First-principles data

We ran r2SCAN on La2ScPd9 (space group P4/mmm) (remark: metallic, and in good metals electrons carry most of the heat) and found that its ratio of bulk to shear moduli (K/G) is 2.62, its longitudinal acoustic velocity is 4.40 km/s, its vt is 2.21 km/s, its Debye-averaged speed of sound is 2.48 km/s, its Debye temperature θD is 284 K and its minimum lattice thermal conductivity is 0.73 W/m-K.

When AgAuF6 (space group R-3) is calculated with r2SCAN, the ratio of bulk to shear moduli (K/G) is 1.12, the longitudinal acoustic velocity is 1.89 km/s, the vt is 1.20 km/s, the Debye-averaged speed of sound is 1.32 km/s, the Debye temperature θD is 154 K and the minimum lattice thermal conductivity is 0.36 W/m-K.